Simulation summary

formula & symmetry & case & observed & functional & remark & result \\
\hline
barium lithium antimonide (BaLi$_{4}$Sb$_{2}$) & R-3m & - & - & DFT (PBEsol) & - & density 4.022 g/cm³; mean distance to the nearest neighbour 2.888 Å; lattice constant a 4.739 Å; lattice constant c 26.03 Å; mean distance from the Li site to its first shell of neighbours 2.910 Å \\
intermetallic Fe$_{2}$Pd$_{8}$Co & C2/m & - & - & r2SCAN meta-GGA & - & density 10.76 g/cm³; mean distance to the nearest neighbour 2.630 Å; lattice constant a 13.70 Å; lattice constant b 3.910 Å; lattice constant c 6.134 Å; β of the conventional cell 106.3 ° \\
ordered CuGaSe$_{0.5}$Te$_{1.5}$ & Fmm2 & - & - & r2SCAN meta-GGA & - & density 5.839 g/cm³; mean distance to the nearest neighbour 2.485 Å \\
CoGa2SSe3 & P1 & - & - & HSE06 hybrid DFT & not the ground state & density 4.712 g/cm³; mean distance to the nearest neighbour 2.355 Å; lattice constant a 5.508 Å; lattice constant b 5.539 Å; lattice constant c 6.637 Å; mean distance from the Co site to its 4 nearest neighbours 2.424 Å \\
intermetallic NbRhCu$_{2}$Ni$_{2}$ & Imm2 & - & - & r2SCAN meta-GGA & - & density 9.905 g/cm³; mean distance to the nearest neighbour 2.470 Å; lattice constant a 4.689 Å; lattice constant b 4.732 Å; lattice constant c 6.653 Å; mean distance from the Nb site to its 16 nearest neighbours 2.792 Å \\
Ga2AlAsN2 & C2221 & - & - & r2SCAN meta-GGA & - & density 5.221 g/cm³; mean distance to the nearest neighbour 2.034 Å; lattice constant a 4.885 Å; lattice constant b 14.29 Å; lattice constant c 4.907 Å; mean distance from the N site to its 4 nearest neighbours 1.999 Å \\
W & Fd-3m & +0.75% biaxial strain in the (001) plane & unstrained W (Im-3m): density 19.3 g/cm³ (bulk) & r2SCAN meta-GGA & - & density 18.33 g/cm³; mean distance to the nearest neighbour 2.739 Å; shortest distance from W to its first shell of neighbours 2.596 Å; longest distance from W to its first shell of neighbours 3.190 Å; strain normal to the (001) plane -1.235 % \\
CsBi2 & Fd-3m & - & a = 9.746 Å (C15) & DFT (PBEsol) & - & density 8.247 g/cm³; mean distance to the nearest neighbour 3.593 Å; lattice constant a 9.609 Å; mean distance from the Cs site to its 16 nearest neighbours 4.028 Å \\
Sc2GaAlN4 & Cm & - & - & DFT (PBEsol) & - & density 4.975 g/cm³; mean distance to the nearest neighbour 2.106 Å; lattice constant a 10.13 Å; lattice constant b 3.056 Å; lattice constant c 5.302 Å; β of the conventional cell 99.18 ° \\
Mg$_{3}$YLu$_{2}$Pd$_{2}$Au & Amm2 & - & - & r2SCAN meta-GGA & - & density 8.000 g/cm³; mean distance to the nearest neighbour 2.833 Å; lattice constant a 4.023 Å; lattice constant b 12.94 Å; lattice constant c 7.350 Å; mean distance from the Pd site to its 9 nearest neighbours 2.947 Å \\
strontium palladium zinc germanide (Sr$_{2}$Pd$_{3}$ZnGe$_{4}$) & P-4m2 & - & - & r2SCAN meta-GGA & - & density 7.114 g/cm³; mean distance to the nearest neighbour 2.704 Å; lattice constant a 4.378 Å; lattice constant c 10.36 Å; mean distance from the Pd site to its first shell of neighbours 2.549 Å \\
BaSr3Au4Si4 & C2/m & - & - & r2SCAN meta-GGA & - & density 7.119 g/cm³; mean distance to the nearest neighbour 2.778 Å; lattice constant a 20.46 Å; lattice constant b 4.298 Å; lattice constant c 7.398 Å; β of the conventional cell 111.2 ° \\